DFT results

r2SCAN+U predicts that monoclinic Ca₂LaFe₂GaO₈ (space group Pm, no. 6) has a gallium 4s occupation number per atom of 0.5, a gallium 4s band centre (filled states only, valence band top at zero) of -6.39 eV, a gallium 4p occupation number per atom of 0.7, a gallium 4p band centre (filled states only, valence band top at zero) of -4.13 eV, an oxygen 2p occupation number per atom of 5.1 and an oxygen 2p band centre (filled states only, valence band top at zero) of -2.65 eV.
r2SCAN predicts that hexagonal Zr₅ZnAs₃ (space group P6₃/mcm, no. 193) has a zirconium 4d occupation number per atom of 3.3, a band center ε_4d − E_F of occupied Zr states of -2.28 eV, a zinc 3d occupation number per atom of 9.9, a band center ε_3d − E_F of occupied Zn states of -7.73 eV, an arsenic 4s occupation number per atom of 1.5 and a band center ε_4s − E_F of occupied As states of -11.92 eV.
r2SCAN gives orthorhombic PdAl₃ (space group Pnma, no. 62) a palladium 4d occupation number per atom of 9.3, a band center ε_4d − E_F of occupied Pd states of -4.86 eV, an aluminum 3p occupation number per atom of 2.1 and a band center ε_3p − E_F of occupied Al states of -3.99 eV.
r2SCAN predicts that orthorhombic IrSbS (space group Pbca, no. 61) has a sulfur 3p occupation number per atom of 4.5 and a sulfur 3p band centre (filled states only, valence band top at zero) of -4.28 eV.
r2SCAN predicts that cubic WMnRuAl (space group F-43m, no. 216) has a tungsten 5d occupation number per atom of 4.7, a band center ε_5d − E_F of occupied W states of -3.52 eV, a manganese 3d occupation number per atom of 6.1, a band center ε_3d − E_F of occupied Mn states of -1.50 eV, a ruthenium 4d occupation number per atom of 7.4 and a band center ε_4d − E_F of occupied Ru states of -3.35 eV.
r2SCAN+rVV10 gives C13H13AgN4O4S (space group P-1) a silver 4d occupation number per atom of 9.9, a silver 4d band centre (filled states only, valence band top at zero) of -2.27 eV, a carbon 2p occupation number per atom of 2.7, a carbon 2p band centre (filled states only, valence band top at zero) of -5.24 eV, an oxygen 2p occupation number per atom of 4.5 and an oxygen 2p band centre (filled states only, valence band top at zero) of -3.94 eV.
r2SCAN predicts that orthorhombic BaZnSn₄ (space group Cmcm, no. 63) has a tin 5p occupation number per atom of 2.9 and a band center ε_5p − E_F of occupied Sn states of -2.54 eV.
r2SCAN predicts that BiPtSe (space group P3m1) has a bismuth 6s occupation number per atom of 1.9, a band center ε_6s − E_F of occupied Bi states of -10.69 eV, a bismuth 6p occupation number per atom of 2.8, a band center ε_6p − E_F of occupied Bi states of -2.92 eV, a platinum 5d occupation number per atom of 8.9 and a band center ε_5d − E_F of occupied Pt states of -3.16 eV.
r2SCAN gives tetragonal BaCu₈Zn₄ (space group I4/mmm, no. 139) a barium 5p occupation number per atom of 6.0, a band center ε_5p − E_F of occupied Ba states of -13.33 eV, a copper 3d occupation number per atom of 9.8, a band center ε_3d − E_F of occupied Cu states of -3.07 eV, a zinc 3d occupation number per atom of 10 and a band center ε_3d − E_F of occupied Zn states of -7.68 eV.
r2SCAN+rVV10 predicts that monoclinic Sn(SH)I (space group C2/m, no. 12) has a tin 5s occupation number per atom of 1.9, a tin 5s band centre (filled states only, valence band top at zero) of -5.18 eV, a tin 5p occupation number per atom of 1.6, a hydrogen 1s occupation number per atom of 0.5, a hydrogen 1s band centre (filled states only, valence band top at zero) of -5.24 eV and a sulfur 3p occupation number per atom of 4.5.
r2SCAN gives monoclinic Hf₂Nb₃Ge₄ (space group P2₁/c, no. 14) a germanium 4p occupation number per atom of 2.9 and a band center ε_4p − E_F of occupied Ge states of -3.97 eV.
r2SCAN gives Au5Zn2Al (space group Pbam) a gold 5d occupation number per atom of 9.7, a band center ε_5d − E_F of occupied Au states of -5.16 eV, a zinc 3d occupation number per atom of 10, a band center ε_3d − E_F of occupied Zn states of -7.91 eV, an aluminum 3p occupation number per atom of 2.8 and a band center ε_3p − E_F of occupied Al states of -4.67 eV.